DFT results

Task: estimate the revPBE result for Au substituting for Ni in NiO (R-3m) (under -3% of biaxial strain in the (0001) plane, 1 in 14).
Answer: net spin moment of the cell 1 μB and largest spin moment on one atom 1.330 μB

Task: estimate the PBE result for a Sn_{Al} center (site 2 of 2) in Ga5Al2PAs6 (Cm, monoclinic) (1/6 substitution) (remark: doubtful).
Answer: net spin moment of the cell 0.240 μB and largest spin moment on one atom 0.030 μB

Q: What does optB88-vdW+U give for a S_{Sb}[0] center in MnSbS3 (R-3, rhombohedral) (simulation box of 30 atoms) (remark: doubtful)?
A: The net spin moment of the cell is 0.090 μB and the largest spin moment on one atom is 3.930 μB.

Q: What does PW91 give for an I_{Te} center (next to 3 Be and 1 Cd) in BeCd2Te3 (P3m1, trigonal) (1/12 substitution) (remark: doubtful: the moment doesn't fit the electron count, so bands are partly filled on this k-mesh)?
A: The net spin moment of the cell is 0.778 μB and the largest spin moment on one atom is 0.201 μB.

Q: What does r2SCAN+D4 give for a V_{Al}[0] center in AlGaO3 (R3c, rhombohedral) (simulation box of 40 atoms)?
A: The net spin moment of the cell is 3 μB and the largest spin moment on one atom is 0.526 μB.

Task: estimate the PBE+D3(BJ) result for an I_{Se} center (site 2 of 5) in Hf3ZrSe5Te3 (Pm, monoclinic) (1/10 substitution) (remark: doubtful).
Answer: net spin moment of the cell 0.378 μB and largest spin moment on one atom 0.067 μB

Q: What does r2SCAN give for a Nb_{Ti} center (11-fold site) in HfTi3O8 (Cm, monoclinic) (16.7% Nb-doped) (remark: doubtful)?
A: The net spin moment of the cell is 1 μB and the largest spin moment on one atom is 0.306 μB.

Q: What does LDA give for Pb substituting for Ga (site 1 of 3) in Ga3Al2As4Sb (Cm) (1 in 9) (remark: doubtful)?
A: The net spin moment of the cell is 0.000 μB and the largest spin moment on one atom is 0.000 μB.

Q: What does PBE give for a Mo_{Li}[0] center (site 5 of 6) in Li6GeMoO8 (P2, monoclinic) (simulation box of 32 atoms)?
A: The net spin moment of the cell is 1 μB.

Task: estimate the optB88-vdW result for an Y_{Ba} center in BaSrF4 (R-3m, rhombohedral) (1/4 substitution) (remark: doubtful).
Answer: net spin moment of the cell 0.111 μB and largest spin moment on one atom 0.010 μB

Task: estimate the r2SCAN+D3(BJ) result for a neutral N vacancy (site 2 of 2) in beta-Si3N4 (P63/m) (28-atom cell).
Answer: net spin moment of the cell 1 μB and largest spin moment on one atom 0.111 μB

Task: estimate the r2SCAN+rVV10 result for a neutral N interstitial in Cd2Al3CrS8 (R-3m) (28-atom cell).
Answer: net spin moment of the cell 5 μB and largest spin moment on one atom 2.708 μB

Q: What does PBE give for Ti substituting for Sc in ScAl3O6 (R3) (1 in 4)?
A: The net spin moment of the cell is 1 μB and the largest spin moment on one atom is 0.868 μB.

Task: estimate the PBE result for a V_{N}[0] center (site 1 of 2) in phenacite-type Ge3N4 (simulation box of 28 atoms) (remark: doubtful).
Answer: net spin moment of the cell 0.499 μB and largest spin moment on one atom 0.060 μB

Q: What does PBE give for a V_{N}[0] center (site 3 of 3) in Sc3In2N5 (R-3m, rhombohedral) (simulation box of 30 atoms) (remark: doubtful)?
A: The net spin moment of the cell is 0.421 μB and the largest spin moment on one atom is 0.048 μB.

Q: What does revPBE+D3(BJ) give for a C_{N} center in In2NP (P3m1, trigonal) (1/9 substitution) (remark: doubtful)?
A: The net spin moment of the cell is 0.000 μB and the largest spin moment on one atom is 0.000 μB.

Task: estimate the r2SCAN result for a Ti_{In} center (next to 4 As) in In2GaPAs2 (Imm2, orthorhombic) (1/10 substitution) (remark: doubtful).
Answer: net spin moment of the cell 1 μB

Task: estimate the LDA result for a neutral As vacancy (site 2 of 5) in Ga6PAs5 (P3m1) (36-atom cell) (remark: doubtful).
Answer: net spin moment of the cell 0.059 μB and largest spin moment on one atom 0.012 μB

Task: estimate the r2SCAN result for a Bi_{Sn} center (site 1 of 2) in HfSn3O8 (Cmmm, orthorhombic) (1/6 substitution) (remark: doubtful).
Answer: net spin moment of the cell 0.499 μB and largest spin moment on one atom 0.100 μB

Q: What does r2SCAN give for a N_{O} center (next to 1 Ti) in Pb2ZrTiO6 (P4mm, tetragonal) (4.17% N-doped)?
A: The net spin moment of the cell is 1 μB and the largest spin moment on one atom is 0.473 μB.

Q: What does LAK give for a Li_{i}[0] center in Hf3ZrO8 (I-42m, tetragonal) (simulation box of 24 atoms)?
A: The net spin moment of the cell is 1 μB and the largest spin moment on one atom is 0.701 μB.

Q: What does PBE give for a Br_{Se} center (site 1 of 2) in KNaLi2Se2 (P4mm, tetragonal) (1/8 substitution) (remark: doubtful)?
A: The net spin moment of the cell is 0.110 μB and the largest spin moment on one atom is 0.005 μB.

Task: estimate the PBE result for a N_{O} center (site 1 of 4) in GeSiO4 (P21, monoclinic) (1/16 substitution).
Answer: net spin moment of the cell 1 μB and largest spin moment on one atom 0.563 μB

Q: What does r2SCAN give for a Si_{P} center in a sheet of MgP2SnS6 (1/6 substitution)?
A: The net spin moment of the cell is 1 μB and the largest spin moment on one atom is 0.064 μB.